Simulation summary

[r2SCAN] Li₂ZnSi (lithium zinc silicide) (P6₃/mmc): average Bader charge of Li = 0.86 e, average Bader charge of Zn = -0.24 e, average Bader charge of Si = -1.48 e
[r2SCAN] intermetallic Sc₂Ru₃Al₂ (C2/m): reflectance at a wavelength of 450 nm = 50 %, reflectance at a wavelength of 550 nm = 54 %, reflectance at a wavelength of 633 nm = 55 %, reflectance at a wavelength of 650 nm = 55 %